Calculated properties

Mo4SSe3Te4 (P3m1); DFT-PBEsol; computed HOMO-LUMO gap: 0.121 eV
Y2Sc2AlPN4 (Imm2); LAK; computed HOMO-LUMO gap: 0.554 eV
In3Ga2P3As2 (Cm), neutral antisite P on the As sublattice (site 1 of 2), 30-atom cell; DFT-PBEsol; computed HOMO-LUMO gap: 0.138 eV
InGaAlSb3 (P1); DFT (LDA); computed HOMO-LUMO gap: 0.015 eV